triclinic LaOSr (No. 2), neutral Vac_Sr center (12-fold site), 36-atom cell, from the pure elements
functional: PET-OMAD-S (machine-learned potential)
remark: doubtful: it relaxed to a cell whose proportions differ from the given one's by over 8%
ΔEf: 0.8 eV

tetragonal AgPdZr (No. 107)
functional: DFT (LDA)
remark: doubtful: it includes the strain energy of another functional's geometry
heat of formation: -0.5 eV atom⁻¹

monoclinic Al2B5N7 (No. 8), neutral Vac_Al center, 70-atom cell
functional: DD-r2SCANH
remark: doubtful
calculated maximum gap around the Fermi energy: 1.858 eV

trigonal C4Nb3Ta3W2 (No. 156), neutral Vac_Ta center (site 2 of 3), 48-atom cell, from the pure elements
functional: DFT (r2SCAN)
ΔEf: 4.5 eV

KHS (Pmc21), (110) surface, 4.1 Å film
functional: hybrid DFT (HSE06)
ionization potential (IP): 5.0 eV

orthorhombic GaNb6Ti (No. 38)
functional: DFT (r2SCAN)
lattice parameter along the a axis: 3.382 Å
lattice parameter b: 9.069 Å
lattice parameter c: 9.153 Å

L12 NbRh3 (311) surface, 4.6 Å film
functional: DFT (r2SCAN)
average distance from each atom to its closest neighbor: 2.512 Å
vertical distance between the film's topmost and bottommost nuclei: 3.237 Å
minimum interatomic distance: 2.475 Å

monoclinic Ni5S8 (No. 12)
functional: PBEsol+DMFT
largest local d moment surviving at long times in the paramagnet: 0.195 μB
largest instantaneous d-electron local moment: 1.084 μB
mass enhancement factor: 1.356